Computed values

formula; system; functional; remark; dissociation energy for release of a free F atom, EF = E_VBM of a-InGaZnO4 [eV]; E_bind of F (isolated-atom reference, positive = stable against loss of the atom), EF at mid-gap of amorphous InGaZnO4 [eV]; energy required to remove the F atom to a free atom, with the Fermi level at the CBM of amorphous InGaZnO4 [eV]
missing O atom with F added, near the boundary of amorphous SiO2 on amorphous InGaZnO4 (model 2); 1.3 angstroms inside the InGaZnO4 (amorphous) from interface 2; r2SCAN; "one site in one model; a lower structure may be missing; not checked against measurements"; 3.81; 4.57; 5.32